{"compound": "ordered Cd₀.₅Zn₀.₅S₀.₈Te₀.₂", "space_group": "P1", "system": "Sb_Cd defect (site 5 of 5), sublattice concentration 1/10", "method": "HSE06", "remark": "doubtful", "computed maximum gap around the Fermi energy [eV]": 0.954}
{"compound": "LaSc3O6", "space_group": "R3", "method": "r²SCAN", "computed maximum gap around the Fermi energy [eV]": 4.825, "computed energy separation between the highest filled and lowest empty states [eV]": 4.825}